Simulation summary

formula, system, functional, remark, result
"t-Hf0.5Zr0.5O2 (101) slab in vacuum (P42/nmc, 5 cation layers)", "(hkl) in the 3.6 × 3.6 × 5.2 Å cell setting, Hf/Zr ordered in alternate planes, in-plane ε_xx = ε_yy = -3%, no adsorbates", r²SCAN+rVV10, not checked against measurements; the k-mesh can miss a band edge, "electron affinity (from the bulk band edge, polarization's positive face) 2.45 eV; electron affinity (from the bulk band edge, polarization's negative face) 3.01 eV"
a free-standing (001) film of 10 cation layers cut from rutile (P42/mnm) TiO2, bare, r²SCAN+rVV10, not checked against measurements; the k-mesh can miss a band edge, "electron affinity (from the bulk band edge, mean of both faces) 3.75 eV"
"t-HfO2 (110) slab in vacuum (P42/nmc, 8 cation layers)", "planes indexed using lattice constants 3.6, 3.6, 5.2 Å, after adsorption of 2 H2O on each face of the 26 Å² cell", one-shot HSE06 on r²SCAN+rVV10 orbitals and geometries, not checked against measurements; it may have no barrier to the lower form; sensitive to the arrangement of H; only metastable; the k-mesh can miss a band edge, "electron affinity (from the bulk band edge, mean of both faces) 0.32 eV"
freestanding (001)-oriented monoclinic ZrO2 (P21/c) thin film with a thickness of 6 cation layers, "1×2 lateral cell, bare surfaces", HSE06 on r²SCAN+rVV10 geometries, not checked against measurements; the k-mesh can miss a band edge, "electron affinity (from the bulk band edge, mean of both faces) 3.43 eV"
freestanding (100)-oriented rutile SnO2 (P42/mnm) film 6 cation layers thick, "under +2% biaxial strain, clean surfaces", one-shot HSE06 on r²SCAN+rVV10 orbitals and geometries, not checked against measurements; a one-shot gap may be too wide; the k-mesh can miss a band edge, electron affinity (mean of both faces) 6.29 eV; calculated band gap (counting any surface states) 2.79 eV